Computed values

compound & case & theory & remark & site-projected s spin magnetisation (PAW sphere) [electrons] & spin-up minus spin-down p occupancy of the atom's PAW sphere [electrons] & d-orbital spin population in the atom's PAW sphere [electrons] \\
\hline
amorphous InGaZnO4 & In atom (neighbours O at 2.08, 2.10, 2.13, 2.15 and 2.16 Å; nearest metal Zn at 2.94 Å; 4.05 Å from the defect) at interstitial H (charge 0; as H on metal; nearest metals Zn at 1.6 Å, In at 2.0 Å, Zn at 2.5 Å, Zn at 2.7 Å and Ga at 3.0 Å) & HSE06 on r2SCAN geometries & a learned potential made the glass; the structure isn't a minimum in HSE06; this form is never the stable one in HSE06 & -0.001 & 0.000 & 0.000 \\